Simulation summary

compound; system; theory; remark; solute-induced increase in specific grain boundary resistance [fΩ m²]; specific resistance [fΩ m²]; mean electron reflectivity [%]; area-normalised Landauer conductance, G/A [×10¹⁵ S/m²]
Ru at the Σ3 (110) twist grain boundary in bcc Mo; substituting for Mo, 4.75 solute atoms per nm²; PBEsol + Landauer transport; "the same calculation in r2SCAN missed its lab check on pure metals' clean boundaries; may not be converged"; -0.005; 0.736; 46.9; 0.6365
P solute at the Σ9 (114)[1-10] STGB in bcc W; interstitial solute, N/A = 4.69 nm⁻²; PBEsol + spin-orbit coupling + Landauer transport; "the same calculation in r2SCAN missed its lab check on pure metals' clean boundaries; the solute changed the boundary's structure; may not be converged"; 0.41; 2.00; 61.8; 0.3083